First-principles data

Calculations on the (11-20) surface of ordered Hg0.2Zn0.8Se0.4Te0.6 (R3m) (8.5 Å film) with HSE06 yield a surface energy of 0.17 J/m2. Calculations on Ta8Ru (I4/mmm) with LDA yield a density of states within about 0.2 eV of the Fermi level of 1.012 states/eV per atom. With r²SCAN+D3(BJ)-ATM, we obtain for an aluminum atom occupying a cadmium lattice site (AlCd) (site 5 of 7) in Cd7STe6 (R3m) (1 in 21) (remark: doubtful: the moment doesn't fit the electron count, so bands are partly filled on this k-mesh) a net spin moment of the cell of 0.539 μB and a largest spin moment on one atom of 0.036 μB. With r²SCAN+SOC, we obtain for a neutral yttrium vacancy defect (VY) in YRhPtSi2 (P4/nmm) (40-atom cell) a density of states within about 0.4 eV of the Fermi level of 0.317 states/eV per atom. Experimentally, undoped HfSiO4 (amorphous) has a band gap of 6.0 eV. Calculations on Cd substituting for Hf in HfSiO4 (I41/amd) (1 in 6) with PBEsol (remark: doubtful) yield a calculated widest gap near the Fermi level of 4.885 eV. With r2SCAN, we obtain for an antimony atom occupying a tin lattice site (SbSn) in ZnAl2SnO6 (R3) (1 in 4) a calculated widest gap near the Fermi level of 1.915 eV and a calculated gap between filled and empty levels of 0.357 eV. Calculations on the (110) surface of CaIrB (C2/m) (10.9 Å film) with HSE06 yield a density of states within about 0.2 eV of the Fermi level of 0.215 states/eV per atom. With r2SCAN, we obtain for CuNb2O6 (P-1) (remark: not the ground state) a net moment of 0.11 μB/atom. Calculations on a lead atom occupying a thallium lattice site (PbTl) in HCuTlSeO5 (P2_1/m) (1 in 4) with LDA (remark: not the ground state) yield a net spin moment of the cell of 1 μB and a largest spin moment on one atom of 0.212 μB. With optPBE-vdW, we obtain for the (11-20) surface of LaAg2Zn (R-3m) (9.1 Å film) (remark: doubtful: it includes the strain energy of another functional's geometry) a surface energy of 0.91 J/m2. Calculations on BaPtZn (P63/mmc) with vdW-DF3-opt1 (remark: doubtful) yield a density of states within about 0.4 eV of the Fermi level of 0.406 states/eV per atom. Calculations on an indium atom occupying a silicon lattice site (InSi) in orthorhombic zinc silicon nitride (Pna2_1) (1 in 8) with HSE06 (remark: doubtful: the cell isn't fully relaxed) yield a calculated widest gap near the Fermi level of 3.293 eV, a calculated gap between filled and empty levels of 0.478 eV, a net spin moment of the cell of 1 μB and a largest spin moment on one atom of 0.347 μB. Calculations on Se substituting for P in Ca5SbP2 (Fmmm) (1 in 8) with HSE06 yield a substitution energy of -1.02 eV. Calculations on a neutral Hf vacancy (site 2 of 2) in TiHf2NbO8 (P1) (36-atom cell, from the pure elements) with HSE06 (remark: doubtful: it includes the strain energy of another functional's geometry) yield a defect formation energy of 7.14 eV. Calculations on the (110) surface of MgYAuCu (F-43m) (9.5 Å film) with mBEEF (remark: doubtful: it includes the strain energy of another functional's geometry) yield a surface energy of 1.03 J/m2. Calculations on the (100) surface of ScRhCu2 (I4/mmm) (5.5 Å film) with LDA yield a work function of 4.04 eV. Calculations on a neutral H interstitial in Ti6Bi2N (P-3m1) (27-atom cell) with HSE06 yield a density of states within about 0.4 eV of the Fermi level of 0.597 states/eV per atom. With PBEsol, we obtain for Rb2NaBi (Cmcm) a lattice constant a of 5.791 Å, a lattice constant b of 10.00 Å, a lattice constant c of 11.72 Å, a density of 3.941 g/cm³, a mean distance to the nearest neighbour of 3.586 Å and a mean distance from Bi to its 3 nearest neighbours of 3.339 Å. Calculations on the (11-20) surface of PbSb2O6-type manganese antimonate (5.2 Å film) with LDA+U (remark: doubtful: it includes the strain energy of another functional's geometry) yield a surface energy of 1.75 J/m2. Calculations on the (11-20) surface of HfTiN (P3m1) (12.4 Å film) with r2SCAN yield a work function of 3.14 eV. Calculations on the (110) surface of La2Ti2O7 (C2/m) (11.6 Å film) with r2SCAN yield a mean distance to the nearest neighbour of 1.909 Å, a distance between the film's outermost nuclei of 10.32 Å and a shortest distance between two atoms of 1.785 Å. With r²SCAN+rVV10, we obtain for a neutral silicon vacancy defect (VSi) (site 1 of 4) in ordered Ge0.3Si0.7 (I-4m2) (50-atom cell, Si-rich) a defect formation energy of 4.16 eV. With r2SCAN, we obtain for Hf2Zr2C3 (P-1) a lattice constant a of 3.314 Å, a lattice constant b of 5.702 Å and a lattice constant c of 5.734 Å. Calculations on a 2D sheet of BiSbSTe2 (Cm) (1 layer) with optB88-vdW (remark: doubtful) yield an electron affinity of 4.21 eV.